## bare Mo(110), ordered monolayer of the phosphonic acid C6H2F5O3P (R-PO(OH)2 → RPO3H* + ½ H2, R = pentafluorophenyl), 4.09 molecules per nm², 2 per cell
rev-vdW-DF2 results
remark: this kind of calculation missed its lab check
monolayer thickness (from the uncoated surface's top atom to the molecules', not counting H): 8.7 Å

## clean platinum (111) surface, ordered monolayer of the phosphonic acid C6H7O3P (R-PO(OH)2 → RPO3* + H2, R = phenyl), 4.28 molecules/nm², 2 per cell
rev-vdW-DF2 results
remark: this kind of calculation missed its lab check
monolayer thickness (from the uncoated surface's top atom to the molecules', not counting H): 7.1 Å

## clean palladium (111) surface, ordered monolayer of the amine C6H7N (R-NH2 → RNH2*, R = phenyl), 5.09 molecules/nm², 2 per cell
rev-vdW-DF2 results
remark: this kind of calculation missed its lab check; r2SCAN+rVV10's magnetism here may be an artefact; not every molecule is bonded to the surface; without spin, though the layer may be magnetic
monolayer thickness (from the uncoated surface's top atom to the molecules', not counting H): 6.0 Å

## clean aluminum (111) surface, ordered monolayer of the sulfonic acid C10H5F17O3S (R-SO3H → RSO3* + ½ H2, R = 1H,1H,2H,2H-perfluorodecyl), 3.63 molecules/nm², 1 per cell
rev-vdW-DF2 results
remark: this kind of calculation missed its lab check
monolayer thickness (from the uncoated surface's top atom to the molecules', not counting H): 15.0 Å